First-principles data

NbWSe4 (niobium tungsten selenide) [P-6m2]
functional: rev-vdW-DF2
lattice constant a: 3.374 Å
lattice constant c: 12.93 Å

ordered In0.25Ga0.25Al0.5P [Pm], germanium incorporated on the phosphorus sublattice (next to 1 Al, 2 Ga and 1 In), 6.25% Ge doping
functional: PBE
lattice constant a: 6.917 Å
lattice constant b: 3.984 Å
lattice constant c: 6.914 Å
mean distance from the doped site to its 4 nearest neighbours: 2.503 Å
change in volume per atom: 0.846 %

KSbO2 [C2/c]
functional: PBEsol
lattice constant a: 7.818 Å
lattice constant b: 8.147 Å
lattice constant c: 5.631 Å
density: 4.358 g/cm³
mean distance to the nearest neighbour: 2.153 Å
β of the conventional cell: 124.9 °

ZrTiO4 [I-4m2], Y substituting for Zr, 1 in 5
functional: PBE
lattice constant a: 3.944 Å
lattice constant c: 10.34 Å
mean distance from the doped site to its 6 nearest neighbours: 2.229 Å
change in volume per atom: 2.028 %

Ge2SiN4 [R3m]
functional: PBE
lattice constant a: 5.766 Å
lattice constant c: 14.11 Å

rutile TiO2 [P42/mnm], V substituting for Ti, 1 in 8
functional: PBEsol
lattice constant a: 4.599 Å
lattice constant c: 2.939 Å
mean distance from the doped site to its 6 nearest neighbours: 1.947 Å
change in volume per atom: -0.222 %

Ag3Cu3AlSn [Pm]
functional: PBE
lattice constant a: 4.856 Å
lattice constant b: 4.452 Å
lattice constant c: 5.948 Å

NbSi3C4 [P3m1], boron incorporated on the carbon sublattice (site 2 of 4), substitution level 1/16
functional: r2SCAN
lattice constant a: 3.146 Å
lattice constant c: 10.66 Å
mean distance from the doped site to its 4 nearest neighbours: 2.072 Å
change in volume per atom: 0.570 %